Compound  Space group  System  Functional  Remark  Result
tetragonal V2SiSb3  P-4m2, #115  -  PBEsol  -  ρ_0λ within the basal plane 24.37 10⁻¹⁶ Ω m²; ρ × λ parallel to the c axis 31.80 10⁻¹⁶ Ω m²; VRH Poisson's ratio 0.257; longitudinal wave speed c_L in a polycrystal 5.265 km/s; transverse sound velocity v_t of the polycrystalline aggregate 3.012 km/s; θ_D from elastic constants 379.6 K
tetragonal ZrAl2Ga intermetallic  P4/mmm, #123  lattice parameters set to ZrZn2Ga values  PBEsol  -  ρ_0λ within the basal plane 9.740 10⁻¹⁶ Ω m²; ρ × λ parallel to the c axis 8.196 10⁻¹⁶ Ω m²
tetragonal BaAg2InSn intermetallic  I-4m2, #119  -  PBEsol  -  ρ_0λ within the basal plane 10.85 10⁻¹⁶ Ω m²; ρ × λ parallel to the c axis 25.21 10⁻¹⁶ Ω m²; VRH Poisson's ratio 0.332; longitudinal wave speed c_L in a polycrystal 3.283 km/s; transverse sound velocity v_t of the polycrystalline aggregate 1.648 km/s; θ_D from elastic constants 185.8 K
tetragonal TiPd2Cd intermetallic  P4/mmm, #123  lattice parameters set to TiPd2In values  r2SCAN  -  ρ_0λ within the basal plane 10.72 10⁻¹⁶ Ω m²; ρ × λ parallel to the c axis 9.603 10⁻¹⁶ Ω m²
SrZn3Al  I4mm  -  PBEsol  -  ρ_0λ within the basal plane 10.55 10⁻¹⁶ Ω m²; ρ × λ parallel to the c axis 11.95 10⁻¹⁶ Ω m²; VRH Poisson's ratio 0.296; longitudinal wave speed c_L in a polycrystal 4.259 km/s; transverse sound velocity v_t of the polycrystalline aggregate 2.292 km/s; θ_D from elastic constants 280.8 K
CuRh2  P-3m1  on the lattice of IrRh2  r2SCAN  -  ρ_0λ within the basal plane 5.624 10⁻¹⁶ Ω m²; ρ × λ parallel to the c axis 7.257 10⁻¹⁶ Ω m²
tetragonal Mo3Ru intermetallic  P4/mmm, #123  lattice parameters set to Ta3Ru values  PBEsol  -  ρ_0λ within the basal plane 5.351 10⁻¹⁶ Ω m²; ρ × λ parallel to the c axis 7.527 10⁻¹⁶ Ω m²
tetragonal NbRhAl2 intermetallic  P4/mmm, #123  -  PBEsol  -  ρ_0λ within the basal plane 12.18 10⁻¹⁶ Ω m²; ρ × λ parallel to the c axis 17.36 10⁻¹⁶ Ω m²; VRH Poisson's ratio 0.286; longitudinal wave speed c_L in a polycrystal 6.464 km/s; transverse sound velocity v_t of the polycrystalline aggregate 3.536 km/s; θ_D from elastic constants 478.9 K
tetragonal strontium gold platinum silicide (SrAuPtSi2)  I-4m2, #119  -  PBEsol  -  ρ_0λ within the basal plane 12.70 10⁻¹⁶ Ω m²; ρ × λ parallel to the c axis 12.62 10⁻¹⁶ Ω m²; VRH Poisson's ratio 0.313; longitudinal wave speed c_L in a polycrystal 4.217 km/s; transverse sound velocity v_t of the polycrystalline aggregate 2.200 km/s; θ_D from elastic constants 276.0 K
AgTaCu2  P-6m2  -  r2SCAN  -  ρ_0λ within the basal plane 7.961 10⁻¹⁶ Ω m²; ρ × λ parallel to the c axis 15.73 10⁻¹⁶ Ω m²
tetragonal MoAu2Cu intermetallic  P4mm, #99  -  PBEsol  -  ρ_0λ within the basal plane 8.374 10⁻¹⁶ Ω m²; ρ × λ parallel to the c axis 19.15 10⁻¹⁶ Ω m²; VRH Poisson's ratio 0.383; longitudinal wave speed c_L in a polycrystal 4.189 km/s; transverse sound velocity v_t of the polycrystalline aggregate 1.823 km/s; θ_D from elastic constants 248.0 K
tetragonal Zr4MgSn intermetallic  I422, #97  -  PBEsol  -  ρ_0λ within the basal plane 24.91 10⁻¹⁶ Ω m²; ρ × λ parallel to the c axis 13.89 10⁻¹⁶ Ω m²; VRH Poisson's ratio 0.325; longitudinal wave speed c_L in a polycrystal 4.802 km/s; transverse sound velocity v_t of the polycrystalline aggregate 2.448 km/s; θ_D from elastic constants 291.6 K
trigonal Ba2SrGa2 intermetallic  P-3m1, #164  -  PBEsol  -  ρ_0λ within the basal plane 30.40 10⁻¹⁶ Ω m²; ρ × λ parallel to the c axis 25.93 10⁻¹⁶ Ω m²; VRH Poisson's ratio 0.297; longitudinal wave speed c_L in a polycrystal 2.586 km/s; transverse sound velocity v_t of the polycrystalline aggregate 1.389 km/s; θ_D from elastic constants 139.5 K
Cu2SnSb  R-3m  -  r2SCAN  doubtful: it relaxed to a cell whose proportions differ from the given one's by over 8%  ρ_0λ within the basal plane 7.589 10⁻¹⁶ Ω m²; ρ × λ parallel to the c axis 7.905 10⁻¹⁶ Ω m²
tetragonal Pd3Pt intermetallic  I4/mmm, #139  lattice parameters set to Rh3Pt values  PBEsol  -  ρ_0λ within the basal plane 4.047 10⁻¹⁶ Ω m²; ρ × λ parallel to the c axis 4.349 10⁻¹⁶ Ω m²
tetragonal lanthanum ruthenium iridium boride (LaRuIrB2)  I-4m2, #119  -  PBEsol  -  ρ_0λ within the basal plane 28.21 10⁻¹⁶ Ω m²; ρ × λ parallel to the c axis 30.37 10⁻¹⁶ Ω m²; VRH Poisson's ratio 0.253; longitudinal wave speed c_L in a polycrystal 4.941 km/s; transverse sound velocity v_t of the polycrystalline aggregate 2.841 km/s; θ_D from elastic constants 378.1 K
hexagonal Ca3Ag intermetallic  P-6m2, #187  -  PBEsol  -  ρ_0λ within the basal plane 21.43 10⁻¹⁶ Ω m²; ρ × λ parallel to the c axis 15.36 10⁻¹⁶ Ω m²; VRH Poisson's ratio 0.330; longitudinal wave speed c_L in a polycrystal 3.432 km/s; transverse sound velocity v_t of the polycrystalline aggregate 1.728 km/s; θ_D from elastic constants 177.5 K
LaIr2Ga2  I4/mmm  -  PBEsol  -  ρ_0λ within the basal plane 21.96 10⁻¹⁶ Ω m²; ρ × λ parallel to the c axis 7.920 10⁻¹⁶ Ω m²; VRH Poisson's ratio 0.314; longitudinal wave speed c_L in a polycrystal 4.197 km/s; transverse sound velocity v_t of the polycrystalline aggregate 2.186 km/s; θ_D from elastic constants 276.1 K
tetragonal La2ScZn intermetallic  P4mm, #99  -  N12  -  ρ_0λ within the basal plane 11.27 10⁻¹⁶ Ω m²; ρ × λ parallel to the c axis 16.43 10⁻¹⁶ Ω m²
tetragonal TiCoAl intermetallic  I4mm, #107  -1% uniaxial strain parallel to [001]  PBEsol  -  ρ_0λ within the basal plane 11.95 10⁻¹⁶ Ω m²; ρ × λ parallel to the c axis 13.11 10⁻¹⁶ Ω m²; strain energy per atom 0.549 meV per atom; stress along the uniaxial loading direction (positive for tension) -1.031 GPa
hexagonal VTaCN  P-6m2, #187  -  r2SCAN  -  ρ_0λ within the basal plane 11.96 10⁻¹⁶ Ω m²; ρ × λ parallel to the c axis 5.254 10⁻¹⁶ Ω m²
TiZrCu  I4mm  -  PBEsol  -  ρ_0λ within the basal plane 14.22 10⁻¹⁶ Ω m²; ρ × λ parallel to the c axis 18.11 10⁻¹⁶ Ω m²
hexagonal copper silicide (Cu5Si)  P-62m, #189  -  PBEsol  -  ρ_0λ within the basal plane 8.705 10⁻¹⁶ Ω m²; ρ × λ parallel to the c axis 7.141 10⁻¹⁶ Ω m²; VRH Poisson's ratio 0.348; longitudinal wave speed c_L in a polycrystal 5.424 km/s; transverse sound velocity v_t of the polycrystalline aggregate 2.618 km/s; θ_D from elastic constants 389.0 K
tetragonal Ir3Cu intermetallic  P4/mmm, #123  -  r2SCAN  -  ρ_0λ within the basal plane 6.021 10⁻¹⁶ Ω m²; ρ × λ parallel to the c axis 7.914 10⁻¹⁶ Ω m²